Simulation summary

TaNb5C3 [R3] by MS0 (remark: doubtful: it includes the strain energy of another functional's geometry) → ΔE_f -0.50 eV/atom
Rb₂HgGeSe₄ [#121] by r²SCAN+D3(BJ)-ATM → ΔE_f -0.85 eV/atom
NbCo₄Al₅ [#123] by HSE → ΔE_f -0.44 eV/atom
Ba₂AlGa₃O₈ [#1] by r²SCAN → ΔE_f -2.66 eV/atom
Li₂InGaSe₄ [#82] by rev-vdW-DF2 → ΔE_f -0.88 eV/atom
TiPdNiAu [#119] by optPBE-vdW (remark: doubtful: it includes the strain energy of another functional's geometry) → ΔE_f -0.45 eV/atom
MnRh [#221] by HSE → ΔE_f -0.51 eV/atom
BiTeSe [#12] by rSCAN (remark: doubtful: it includes the strain energy of another functional's geometry) → ΔE_f -0.27 eV/atom
PbSn₂Se₂Te [#156] by r²SCAN+SOC (remark: doubtful: it includes the strain energy of another functional's geometry) → ΔE_f -0.40 eV/atom
TaPtAl [I4mm] by PET-OMat-S (machine-learned potential) → ΔE_f -0.66 eV/atom
Ta3NbCo2 [Fmm2] by HSE → ΔE_f -0.03 eV/atom
Cd₄S₃Se [#139] by optB88-vdW → ΔE_f -0.67 eV/atom
Cs3RbCu2As2 [Pm] by vdW-DF2 → ΔE_f -0.53 eV/atom
ZnSc2In [Cmcm] by GGA-PBEsol → ΔE_f -0.43 eV/atom
Ba₂RuRhGe₂ [#115] by GGA-PBEsol → ΔE_f -0.59 eV/atom
Sr₄Bi₂O [#139] by MACE-MPA-0 (machine-learned potential) → ΔE_f -1.52 eV/atom
HgAsAlSeTe₃ [#1] by PET-OMAD-S (machine-learned potential) → ΔE_f -0.15 eV/atom
Zr₂MoC [#187] by r²SCAN+SOC → ΔE_f -0.26 eV/atom
Ta4NbW [Amm2] by HSE → ΔE_f -0.03 eV/atom
Ag₂HgSnS₂TeSe [#8] by r²SCAN+D3(BJ) → ΔE_f -0.27 eV/atom
ilmenite-type zinc metagermanate by LDA → ΔE_f -1.87 eV/atom
ReWS₃Se [#156] by HSE06+D3(BJ) → ΔE_f -0.65 eV/atom
ZrTiSi [#139] by GGA-PBEsol → ΔE_f -0.83 eV/atom
Au₂Ga₂SSe₃ [#5] by HSE → ΔE_f -0.44 eV/atom